Calculated properties

## interstitial hydrogen near the interfaces of SiO₂ with the two polar faces of Al₀.₂₅Ga₀.₇₅N, d = 1.5 Å into a-SiO₂ from the metal-polar (0001) Al₀.₂₅Ga₀.₇₅N interface (#1), bound to 1 O (q = +1) and to 1 Ga (q = -1)
hybrid DFT (HSE06) results
remark: one site in one model
net spin moment (charge state -1): 0.00 μB
length of the H atom's shortest bond, to Ga (charge state -1): 1.535 Å
intrinsic atomic orbital (IAO) charge of the H atom (charge state -1): -0.09 e

## near-interface hydrogen interstitial in SiO₂/4H-SiC(11̄00), 1.8 Å from interface 2 in a-SiO₂, bonded to 1 O for q = +1 and to 1 O for q = -1
hybrid DFT (HSE06) results
remark: one site in one model
net spin moment (charge state +1): 0.00 μB
length of the H atom's shortest bond, to O (charge state +1): 1.021 Å
intrinsic atomic orbital (IAO) charge of the H atom (charge state +1): 0.39 e